We ran PBE+U on NaFeTaO4 in P4322 and found that its maximum local spin moment is 3.730 μ_B.
When Al3NP2 in P3m1, trigonal is calculated with LDA, the min. optical phonon freq. at Γ (imag. as negative) is 92.04 cm-1.
We ran PBEsol+U on gahnite (ZnAl2O4) (under biaxial strain of -2.4% in the (001) plane) and found that its theoretical minimum direct energy gap is 4.478 eV.
We ran SevenNet-l3i5 (machine-learned potential) on LiCuHf4S8 in F-43m and found that its volume is 20.2 Å³ per atom.
We ran PBEsol on cuprite Cu2O ([111] axis strained uniaxially by -3%) and found that its strain energy per atom is 0.493 meV per atom and its σ (uniaxial, tension positive) is -0.331 GPa.
When In4AlBAs6 in P3m1, trigonal is calculated with PET-OMAD-S (machine-learned potential), the Hill-averaged shear modulus GH is 24.39 GPa, the E_VRH is 64.48 GPa, the elastic stiffness coefficient c11 is 86.72 GPa, the elastic stiffness coefficient c12 is 47.05 GPa, the elastic stiffness coefficient c13 is 37.50 GPa and the elastic stiffness coefficient c33 is 128.8 GPa.
We ran PBE+U on EuPrCoGa7 in P4mm, tetragonal and found that its heat of formation is -0.44 eV per atom.
When Ni2Cu5 in R-3m, rhombohedral (under biaxial strain of -2.4% in the (0001) plane) is calculated with LDA, the volume is 10.3 Å³ per atom.
When ScAlIn2O6 in R3, rhombohedral (under biaxial strain of -1.2% in the (10-10) plane) is calculated with PBEsol, the strain energy per atom is 3.251 meV per atom and the mean in-plane stress σ∥ (positive = tensile) is -3.596 GPa.
When In3Ga2As5 in I-4m2 (-1% biaxial strain in the (100) plane) is calculated with optB88-vdW, the volume is 27.3 Å³ per atom.
When ZrNiGe2 in Pmn21, orthorhombic (under biaxial strain of -1% in the (010) plane) is calculated with PBEsol, the volume is 15.6 Å³ per atom.
When ZnFeNiO4 in Imma, orthorhombic (under biaxial strain of +1% in the (100) plane) is calculated with r2SCAN, the total magnetic moment per atom is 0.29 μB/atom.